Computed values

[r2SCAN] BiHfNb (space group C2/m): Hf 5d contribution to N(E_F) in states per eV per Hf atom = 0.78, Nb 4d contribution to N(E_F) in states per eV per Nb atom = 0.87, Bi 6s contribution to N(E_F) in states per eV per Bi atom = 0.013, Bi 6p contribution to N(E_F) in states per eV per Bi atom = 0.25
[r2SCAN] Cd₄Pd₁₃Pr₆ (space group Im-3m): Pr 5d contribution to N(E_F) in states per eV per Pr atom = 0.55, Pd 4d contribution to N(E_F) in states per eV per Pd atom = 0.089, Cd 4d contribution to N(E_F) in states per eV per Cd atom = 0.006
[r2SCAN] Hf₂Te (space group C2/m): Hf 5d contribution to N(E_F) in states per eV per Hf atom = 0.78, Te 5s contribution to N(E_F) in states per eV per Te atom = 0.006, Te 5p contribution to N(E_F) in states per eV per Te atom = 0.089
[r2SCAN] CoLa₂Ni₃Si₄ (space group P-4m2): La 5d contribution to N(E_F) in states per eV per La atom = 0.64, La 4f contribution to N(E_F) in states per eV per La atom = 0.070, Co 3d contribution to N(E_F) in states per eV per Co atom = 0.53, Ni 3d contribution to N(E_F) in states per eV per Ni atom = 0.61, Si 3p contribution to N(E_F) in states per eV per Si atom = 0.33
[r2SCAN] CaCu₆Ga₆ (space group Immm): Ca 3d contribution to N(E_F) in states per eV per Ca atom = 0.49, Cu 3d contribution to N(E_F) in states per eV per Cu atom = 0.11, Ga 4s contribution to N(E_F) in states per eV per Ga atom = 0.054, Ga 4p contribution to N(E_F) in states per eV per Ga atom = 0.31
[r2SCAN] Al₃Ca₃Ga (space group C2/m): Ca 3d contribution to N(E_F) in states per eV per Ca atom = 0.41, Ga 4s contribution to N(E_F) in states per eV per Ga atom = 0.019, Ga 4p contribution to N(E_F) in states per eV per Ga atom = 0.29, Al 3p contribution to N(E_F) in states per eV per Al atom = 0.59
[r2SCAN] CoNiV₂ (space group P4/mmm): V 3d contribution to N(E_F) in states per eV per V atom = 1.14, Co 3d contribution to N(E_F) in states per eV per Co atom = 0.42, Ni 3d contribution to N(E_F) in states per eV per Ni atom = 0.45
[r2SCAN] AuGaPt₂ (space group P4/mmm): Pt 5d contribution to N(E_F) in states per eV per Pt atom = 0.19, Au 5d contribution to N(E_F) in states per eV per Au atom = 0.098, Ga 4s contribution to N(E_F) in states per eV per Ga atom = 0.018, Ga 4p contribution to N(E_F) in states per eV per Ga atom = 0.19
[r2SCAN] Sc2MgSiC (space group P4/mmm): Sc 3d contribution to N(E_F) in states per eV per Sc atom = 0.15, Si 3p contribution to N(E_F) in states per eV per Si atom = 0.070, C 2p contribution to N(E_F) in states per eV per C atom = 0.044
[r2SCAN] Hf₃NZr (space group Cm): Hf 5d contribution to N(E_F) in states per eV per Hf atom = 0.31, Zr 4d contribution to N(E_F) in states per eV per Zr atom = 0.41, N 2p contribution to N(E_F) in states per eV per N atom = 0.032
[r2SCAN] Al₂InZr₂ (space group P4/mbm): Zr 4d contribution to N(E_F) in states per eV per Zr atom = 0.73, In 5s contribution to N(E_F) in states per eV per In atom = 0.028, In 5p contribution to N(E_F) in states per eV per In atom = 0.13, Al 3p contribution to N(E_F) in states per eV per Al atom = 0.14
[r2SCAN] MnSi₂Ta (space group Immm): Ta 5d contribution to N(E_F) in states per eV per Ta atom = 0.49, Mn 3d contribution to N(E_F) in states per eV per Mn atom = 0.66, Si 3p contribution to N(E_F) in states per eV per Si atom = 0.095